| Formula | Symmetry | Method | Remark | Result |
|---|---|---|---|---|
| Sr4AsSbBr2 | P2/m | B1WC | - | calculated bandgap energy 1.76 eV |
| ZrTiTa2Mo6 | Amm2 | SCAN+rVV10 | doubtful: it includes the strain energy of another functional's geometry | formation energy per atom -0.03 eV per atom |